Simulation summary

* Ag2MgSiSe4 (I-4): r2SCAN+rVV10 theoretical least direct gap 1.69 eV
* diaspore-type ScO(OH): HSE theoretical least direct gap 6.62 eV
* Ca2NF (R-3m, no. 166): HSE theoretical least direct gap 3.10 eV
* alpha-AlF3 (R-3c, no. 167): HSE theoretical least direct gap 10.52 eV; vs experiment: band gap 11.0 eV (approximate value)
* Na3Mg2SbS6 (C2/m, no. 12): HSE theoretical least direct gap 2.13 eV
* NaLiS (P4/nmm, no. 129): HSE theoretical least direct gap 4.21 eV
* KCu2NbS4 (Ama2, no. 40): r2SCANh theoretical least direct gap 2.67 eV, density 3.40 g/cm³, energy above competing phases -6 meV/atom
* Y4Al4O11 (P1, no. 1): HSE theoretical least direct gap 3.01 eV
* Cu2WO5 (C2/m, no. 12): HSE theoretical least direct gap 3.42 eV, density 5.85 g/cm³, energy above competing phases 28 meV/atom
* CsNaPbO3 (C2/c, no. 15): HSE theoretical least direct gap 2.49 eV, theoretical band gap with spin-orbit coupling 2.46 eV
* Mg2RuO4 (P4122, no. 91): HSE theoretical least direct gap 2.25 eV, density 4.66 g/cm³, energy above competing phases 7 meV/atom
* Ca5VO6 (C2/m, no. 12): HSE theoretical least direct gap 3.36 eV, energy above competing phases 26 meV/atom
* BiGaO4 (P2/c): HSE theoretical least direct gap 1.37 eV, theoretical band gap with spin-orbit coupling 1.36 eV, density 8.353 g/cm³, energy above competing phases 114 meV/atom
* SrAlSiN3 (Cc): HSE theoretical least direct gap 4.73 eV
* CsCl-type SrO: HSE theoretical least direct gap 4.39 eV; vs experiment: SrO (phase not stated): smallest direct gap 5.79 eV (2 K, at X)
* Sc4In2O9 (P-3): HSE theoretical least direct gap 4.62 eV
* InGeSe (R-3m, no. 166): HSE theoretical least direct gap 0.69 eV, theoretical band gap with spin-orbit coupling 0.66 eV
* SrLa2Al2O7 (Cmmm, no. 65): HSE theoretical least direct gap 4.75 eV, density 6.21 g/cm³, energy above competing phases 6 meV/atom
* SiP2O7 (P63/m, no. 176): HSE theoretical least direct gap 8.27 eV
* Ba2P2TeO9 (P-1, no. 2): HSE theoretical least direct gap 5.17 eV
* RbBiO2 (C2/c): HSE theoretical least direct gap 3.05 eV
* KGe3As3 (Pnma, no. 62): HSE theoretical least direct gap 1.30 eV
* Ca2BiO2(AsO4) (Cmc21, no. 36): HSE theoretical least direct gap 4.58 eV
* Na2GeS3 (P21/c, no. 14): HSE theoretical least direct gap 3.68 eV
* Ag2Ga2Te3Se (C2, no. 5): HSE06+D3 theoretical least direct gap 1.38 eV, theoretical band gap with spin-orbit coupling 1.21 eV, density 6.09 g/cm³, energy above competing phases 11 meV/atom
* cubic InP (F-43m, no. 216): HSE theoretical least direct gap 1.36 eV, density 4.70 g/cm³; vs experiment: band gap 1.3 eV (sphalerite), density 4.79 g/cm³ (theoretical density)
* Cs2CdSnTe4 (I-42m, no. 121): HSE theoretical least direct gap 2.10 eV
* YInSe3 (R3m, no. 160): HSE theoretical least direct gap 1.49 eV
* TeF4 (P212121, no. 19): HSE theoretical least direct gap 5.88 eV
* Al2GeSe (I-42d, no. 122): HSE theoretical least direct gap 2.00 eV, theoretical band gap with spin-orbit coupling 1.80 eV
* BaBe2(PO4)2 (P-3m1): HSE theoretical least direct gap 6.85 eV
* Mg4ZnO5 (I4/m, no. 87): HSE theoretical least direct gap 5.72 eV